DFT results

1. baddeleyite (ZrO2), Ga atom occupying a Zr lattice site paired with a vacant O site (Ga_Zr–Va_O), charge +1, on the O site with 3 Zr at 2.05 to 2.16 Å, atom: Zr with 6 O at 2.04 to 2.24 Å, 2.2 Å from the defect: r²SCAN ΔSCF (remark: such values missed their lab check, which had only other elements) ΔBE(Zr 3d) vs. defect-free bulk 0.36 eV, Zr 3d BE shift due to initial-state effects, relative to the perfect lattice 0.37 eV, final-state relaxation contribution to the Zr 3d BE shift from the perfect-lattice value -0.01 eV